Computed values

- cobalt–bromine neutral-atom pair in isolation, lowest-energy state found, with respect to the isolated atoms: scalar-relativistic PBE0 (remark: not checked against measurements) E_int at R = 2 Å -2.807 eV
- hydrogen–hafnium neutral-atom pair in isolation, lowest-energy state found, with respect to the isolated atoms: scalar-relativistic ωB97M-V (remark: not checked against measurements) E_int at R = 0.3 Å 488.3 eV, E_int at R = 0.35 Å 333.7 eV, E_int at R = 0.4 Å 236.4 eV